Compound & System & Method & Remark & Result \\
\hline
amorphous SiC:H dielectric whose H atomic fraction is 42% (represented by Si$_{40}$C$_{44}$H$_{60}$) & reaction Si-Si + HF → Si-F + H-Si of one molecule with one Si-Si bond, at one 2.49 Å bond picked for a low product, with the attacked Si bonded to 1 H, 2 C and 1 Si, and the leaving Si to 3 C and 1 Si at angles of 98°, 107° and 135° to the bond, with the molecule beside it, before it reacts & r²SCAN+rVV10 & the glass is a bond-switching model & Si(attacked)–Si(leaving) distance 2.49 Å; distance between the attacked Si and the F of the molecule 5.36 Å; interatomic distance between the reacting molecule's F and the migrating H 0.96 Å; distance d(Si–H) between the leaving and transferred atoms 6.70 Å \\
amorphous H$_{12}$Si$_{108}$ (a-Si:H, 10 at.% H) & reaction Si-Si + NH3 → Si-NH2 + H-Si of one molecule with one Si-Si bond, at one 2.48 Å bond picked for a low transition state, with the attacked Si bonded to 1 H and 3 Si, and the leaving Si to 4 Si at angles of 101°, 118° and 126° to the bond, at the transition state & r²SCAN+rVV10 & a learned potential made the glass; the highest of 2 saddles & Si(attacked)–Si(leaving) distance 2.93 Å; distance between the attacked Si and the N of the molecule 1.98 Å; interatomic distance between the reacting molecule's N and the migrating H 1.03 Å; distance d(Si–H) between the leaving and transferred atoms 2.94 Å \\
SiOₓ glass (x = 1.5, simulated as Si$_{44}$O$_{66}$) & reaction Si-Si + H2O → Si-OH + H-Si of one molecule with one Si-Si bond, at one 2.41 Å bond picked for a low transition state, with the attacked Si bonded to 2 O and 2 Si, and the leaving Si to 4 Si at angles of 97°, 118° and 121° to the bond, in the product & r²SCAN+rVV10 & the glass is a bond-switching model & Si(attacked)–Si(leaving) distance 3.32 Å; distance between the attacked Si and the O of the molecule 1.65 Å; interatomic distance between the reacting molecule's O and the migrating H 2.29 Å; distance d(Si–H) between the leaving and transferred atoms 1.49 Å \\